thermal ALD of Co on Co(0001) from CoCp(CO)2 and O3, doses: 10 Pa for 2 s then 100 Pa for 10 s, with 5 s purges
functional: a mean-field microkinetic model on rev-vdW-DF2 (worse than guessing on published processes)
remark: this model missed its lab check; the growth of metal is probably false, as such processes give oxides; may miss an oxide, with no Hubbard U; the model has no sink for the precursor's carbon, so any that stays limits growth; self-limited growth
net Co growth per cycle (200 °C): 3.8 atoms/nm²
net Co growth per cycle (300 °C): 3.8 atoms/nm²
net Co growth per cycle (400 °C): 4.0 atoms/nm²

thermal ALD of CoSi2 on Si-terminated CoSi2(111) from Co(iPr-amd)2, then Si2Cl6, then H2, doses: 10 Pa for 2 s then 100 Pa for 10 s then 100 Pa for 10 s, with 5 s purges, iPr-amd: N,N'-diisopropylacetamidinate
functional: a mean-field microkinetic model on optB88-vdW//rev-vdW-DF2 (worse than guessing on published processes)
remark: this model missed its lab check; growth from the precursor alone may be false; the precursor already loosens a ligand as it lands; the model has no sink for the precursor's carbon, so any that stays limits growth; saturation is unsure, as dense layers rebuild the surface; no growth of CoSi2, with solid C favoured; that may be false, as this functional puts deposition too far uphill
net Co growth per cycle (100 °C): 0.00 atoms/nm²

thermal ALD of CoSi on Co/Si-terminated CoSi(100) from CoCp2, then SiH2Cl2, doses: 10 Pa for 2 s then 100 Pa for 10 s, with 5 s purges
functional: a mean-field microkinetic model on optB88-vdW//rev-vdW-DF2 (worse than guessing on published processes)
remark: this model missed its lab check; growth from the precursor alone may be false; the model has no sink for the precursor's carbon, so any that stays limits growth; some by-products' volatility is assumed; no growth of CoSi, with solid C favoured; that may be false, as this functional puts deposition too far uphill
net Co growth per cycle (200 °C): 0.00 atoms/nm²
net Si growth per cycle (200 °C): 0.00 atoms/nm²